Calculated properties

Q: What does r²SCAN give for smithsonite (ZnCO3)?
A: The lattice constant a is 4.650 Å, the lattice constant c is 14.96 Å, the density is 4.459 g/cm³, the mean distance to the nearest neighbour is 1.449 Å, the shortest distance from C to its first shell of neighbours is 1.285 Å and the longest distance from C to its first shell of neighbours is 1.285 Å.
In the lab, ZnCO3 (R-3c) shows a = 4.653 Å (smithsonite) and a density of 4.4 g/cm³ (hexagonal, 293 K).

Q: What does GGA-PBEsol give for Ba2ScNbO6 (P4/mmm) (-1% biaxial strain in the (001) plane)?
A: The lattice constant a is 4.052 Å, the lattice constant c is 8.311 Å, the density is 6.187 g/cm³, the mean distance to the nearest neighbour is 2.155 Å, the shortest distance from Ba to its first shell of neighbours is 2.787 Å and the longest distance from Ba to its first shell of neighbours is 3.022 Å.

Q: What does PBE+D3(BJ) give for B4N3P (P-6m2)?
A: The lattice constant a is 2.724 Å, the lattice constant c is 13.21 Å, the density is 2.274 g/cm³ and the mean distance to the nearest neighbour is 1.572 Å.

Q: What does GGA-PBE give for In2Ga3P4As (Imm2)?
A: The lattice constant a is 4.049 Å, the lattice constant b is 4.049 Å, the lattice constant c is 28.77 Å, the density is 4.490 g/cm³, the mean distance to the nearest neighbour is 2.463 Å and the shortest distance from In to its first shell of neighbours is 2.547 Å.

Q: What does GGA-PBE give for SiSn (I-4m2)?
A: The lattice constant a is 5.363 Å, the lattice constant c is 3.048 Å, the density is 5.561 g/cm³ and the mean distance to the nearest neighbour is 2.788 Å.

Q: What does r2SCAN+rVV10 give for Mo3WTe8 (Imm2)?
A: The lattice constant a is 3.546 Å, the lattice constant b is 28.42 Å, the lattice constant c is 6.143 Å, the density is 8.006 g/cm³ and the mean distance to the nearest neighbour is 2.724 Å.

Task: estimate the GGA-PBE result for SrPbP (P-6m2) (at 6 GPa).
Answer: lattice constant a 4.749 Å, lattice constant c 4.031 Å, density 6.872 g/cm³, mean distance to the nearest neighbour 2.962 Å, shortest distance from P to its first shell of neighbours 2.742 Å and longest distance from P to its first shell of neighbours 2.742 Å

Q: What does PBE+U give for NaMn3F7 (Imma)?
A: The lattice constant a is 7.467 Å, the lattice constant b is 10.82 Å and the lattice constant c is 7.588 Å.

Q: What does r²SCAN give for orthorhombic CaTiO3 (Pnma) (-1% biaxial strain in the (001) plane)?
A: The lattice constant a is 5.406 Å, the lattice constant b is 7.563 Å, the lattice constant c is 5.417 Å, the density is 4.077 g/cm³, the mean distance to the nearest neighbour is 2.028 Å and the shortest distance from Ti to its first shell of neighbours is 1.940 Å.
In experiments on CaTiO3 (perovskite, Pnma), a = 3.81 Å (idealised cubic cell, true symmetry lower, on the paper's own axes). In experiments on unstrained CaTiO3 (perovskite, Pnma), the density is 4.03 g/cm³ (293 K).

Task: estimate the GGA-PBEsol result for KCrAs2S7 (C2) (+0.8% biaxial strain in the (001) plane).
Answer: lattice constant a 8.931 Å, lattice constant b 9.876 Å, lattice constant c 6.308 Å, density 2.808 g/cm³, mean distance to the nearest neighbour 2.306 Å and shortest distance from S to its first shell of neighbours 2.166 Å

Q: What does r²SCAN give for La2YAl3O9 (Cmmm)?
A: The lattice constant a is 5.307 Å, the lattice constant b is 15.91 Å, the lattice constant c is 3.749 Å, the density is 6.208 g/cm³ and the mean distance to the nearest neighbour is 2.022 Å.

Task: estimate the GGA-PBEsol result for MgSnPbBr6 (P312) (at 4 GPa).
Answer: lattice constant a 6.899 Å, lattice constant c 6.162 Å, density 5.423 g/cm³, mean distance to the nearest neighbour 2.671 Å, shortest distance from Pb to its first shell of neighbours 2.928 Å and longest distance from Pb to its first shell of neighbours 2.928 Å

Q: What does r²SCAN give for K2GeBr6 (P4/mnc)?
A: The lattice constant a is 7.200 Å, the lattice constant c is 10.84 Å, the density is 3.725 g/cm³, the mean distance to the nearest neighbour is 2.706 Å and the shortest distance from K to another atom is 3.443 Å.

Task: estimate the GGA-PBEsol result for cubic SrTiO3 (Pm-3m).
Answer: lattice constant a 3.891 Å, density 5.172 g/cm³, mean distance to the nearest neighbour 2.107 Å, shortest distance from O to its first shell of neighbours 1.946 Å and longest distance from O to its first shell of neighbours 1.946 Å
Measurements on it find a = 3.905 Å (perovskite, 298 K, cubic or pseudocubic cell) and a density of 5.13 g/cm³ (specific gravity).

Q: What does PBE+D3(BJ) give for CdSnO2 (P21/m) (at 9 GPa)?
A: The lattice constant a is 5.008 Å, the lattice constant b is 3.310 Å, the lattice constant c is 7.377 Å, the density is 7.190 g/cm³, the mean distance to the nearest neighbour is 2.099 Å and the shortest distance from Cd to its first shell of neighbours is 2.222 Å.

Task: estimate the GGA-PBEsol result for BaIn2Al2 (Imm2) (+2.4% biaxial strain in the (001) plane).
Answer: lattice constant a 4.837 Å, lattice constant b 4.850 Å, lattice constant c 11.31 Å, density 5.268 g/cm³, mean distance to the nearest neighbour 2.927 Å and shortest distance from Al to its first shell of neighbours 2.704 Å